Computed values

Compound	Space group	System	Functional	Remark	Result
(001) RuGa2 surface	No. 70	thickness t = 13.0 Å	r²SCAN+D3(BJ)-ATM	-	surface energy 2.03 J/m²
Y2NiZn7	No. 115	neutral point defect V_Zn (site 4 of 5), relative to the pure elements, supercell of 30 atoms	MACE-MPA-0 (machine-learned potential)	-	formation energy 0.85 eV
Tl2SeCl2Br4	I4/m	(101) surface, 5.8 Å film	DFT (PBEsol)	-	electron affinity 4.63 eV
CdFeC2O6	No. 148	-	DFT (r2SCAN)	doubtful: two programs disagree under PBEsol	calculated widest gap near the Fermi level 2.132 eV